First-principles data

an isolated pair of neutral O and Hf atoms, lowest electronic state found, the interaction energy over the bare nuclei's repulsion; scalar-relativistic r²SCAN (remark: not checked against measurements); screening function of the repulsive pair potential at 0.5 Å 0.0508; screening function of the repulsive pair potential at 0.6 Å 0.0332; screening function of the repulsive pair potential at 0.7 Å 0.0214
neutral Mo atom interacting with a neutral Hg atom in vacuum, lowest electronic state found, the interaction energy over the bare nuclei's repulsion; scalar-relativistic r²SCAN (remark: not checked against measurements); screening function of the repulsive pair potential at 1.5 Å 0.00110; screening function of the repulsive pair potential at 1.6 Å 0.000804; screening function of the repulsive pair potential at 1.8 Å 0.000422; screening function of the repulsive pair potential at 2 Å 0.000202; screening function of the repulsive pair potential at 2.2 Å 8.41e-05; screening function of the repulsive pair potential at 2.4 Å 2.36e-05
neutral Be atom interacting with a neutral Te atom in vacuum, lowest electronic state found, the interaction energy over the bare nuclei's repulsion; scalar-relativistic r²SCAN (remark: not checked against measurements); screening function of the repulsive pair potential at 0.125 Å 0.396; screening function of the repulsive pair potential at 0.15 Å 0.347; screening function of the repulsive pair potential at 0.2 Å 0.274; screening function of the repulsive pair potential at 0.25 Å 0.216; screening function of the repulsive pair potential at 0.3 Å 0.171; screening function of the repulsive pair potential at 0.35 Å 0.138
neutral C atom interacting with a neutral Sn atom in vacuum, lowest electronic state found, the interaction energy over the bare nuclei's repulsion; scalar-relativistic r²SCAN (remark: not checked against measurements); screening function of the repulsive pair potential at 0.15 Å 0.342; screening function of the repulsive pair potential at 0.2 Å 0.267; screening function of the repulsive pair potential at 0.25 Å 0.209; screening function of the repulsive pair potential at 0.3 Å 0.164; screening function of the repulsive pair potential at 0.35 Å 0.132; screening function of the repulsive pair potential at 0.4 Å 0.108
neutral Br atom interacting with a neutral Nb atom in vacuum, lowest electronic state found, the interaction energy over the bare nuclei's repulsion; scalar-relativistic r²SCAN (remark: not checked against measurements); screening function of the repulsive pair potential at 2.2 Å -0.000376
neutral Sn atom interacting with a neutral Ba atom in vacuum, lowest electronic state found, the interaction energy over the bare nuclei's repulsion; scalar-relativistic r²SCAN (remark: not checked against measurements); screening function of the repulsive pair potential at 1.4 Å 0.00236; screening function of the repulsive pair potential at 1.5 Å 0.00176; screening function of the repulsive pair potential at 1.6 Å 0.00131; screening function of the repulsive pair potential at 1.8 Å 0.000687; screening function of the repulsive pair potential at 2 Å 0.000327; screening function of the repulsive pair potential at 2.2 Å 0.000125
neutral Sb atom interacting with a neutral Re atom in vacuum, lowest electronic state found, the interaction energy over the bare nuclei's repulsion; scalar-relativistic r²SCAN (remark: not checked against measurements); screening function of the repulsive pair potential at 0.9 Å 0.00764; screening function of the repulsive pair potential at 1 Å 0.00540
neutral Na atom interacting with a neutral Re atom in vacuum, lowest electronic state found, the interaction energy over the bare nuclei's repulsion; scalar-relativistic r²SCAN (remark: not checked against measurements; lacks spin-orbit coupling, which matters here); screening function of the repulsive pair potential at 2.6 Å -5.86e-05
an isolated pair of neutral H and Na atoms, lowest electronic state found, the interaction energy over the bare nuclei's repulsion; scalar-relativistic r²SCAN (remark: not checked against measurements); screening function of the repulsive pair potential at 0.05 Å 0.738; screening function of the repulsive pair potential at 0.07 Å 0.667; screening function of the repulsive pair potential at 0.1 Å 0.580; screening function of the repulsive pair potential at 0.125 Å 0.518; screening function of the repulsive pair potential at 0.15 Å 0.462; screening function of the repulsive pair potential at 0.2 Å 0.365
neutral Mn atom interacting with a neutral Cu atom in vacuum, lowest electronic state found, the interaction energy over the bare nuclei's repulsion; scalar-relativistic r²SCAN (remark: not checked against measurements); screening function of the repulsive pair potential at 2 Å -0.000243; screening function of the repulsive pair potential at 2.2 Å -0.000367
an isolated pair of neutral Rb and Tc atoms, lowest electronic state found, the interaction energy over the bare nuclei's repulsion; scalar-relativistic r²SCAN (remark: not checked against measurements); screening function of the repulsive pair potential at 0.8 Å 0.0170; screening function of the repulsive pair potential at 0.9 Å 0.0121
neutral Al atom interacting with a neutral Pb atom in vacuum, lowest electronic state found, the interaction energy over the bare nuclei's repulsion; scalar-relativistic r²SCAN (remark: not checked against measurements; lacks spin-orbit coupling, which matters here); screening function of the repulsive pair potential at 1 Å 0.00879; screening function of the repulsive pair potential at 1.1 Å 0.00622; screening function of the repulsive pair potential at 1.2 Å 0.00446; screening function of the repulsive pair potential at 1.3 Å 0.00321; screening function of the repulsive pair potential at 1.4 Å 0.00231; screening function of the repulsive pair potential at 1.5 Å 0.00165